Calculated properties

| compound | symmetry | functional | net magnetic moment μ [Bohr magnetons per atom] |
|---|---|---|---|
| tetragonal Li7MgCu4Ge3Si | P-42m | r2SCAN+rVV10 | 0.00 |
| tetragonal Ir4BeSi2 | P4/mmm | DFT (r2SCAN) | 0.00 |
| AuZn2AlPo4 | I-42m | r2SCAN+rVV10 | 0.00 |
| SrRh2P2 | I4/mmm | DFT (r2SCAN) | 0.00 |
| ScTe3 | Cmcm | DFT (r2SCAN) | 0.00 |
| monoclinic Ti10SiO22 | C2 | r2SCANh | 0.00 |
| rhombohedral Tl2HfMo3O12 | R32 | r2SCAN+U | 0.00 |
| tetragonal Ni3InGa2 | P4/mmm | DFT (PBEsol) | 0.00 |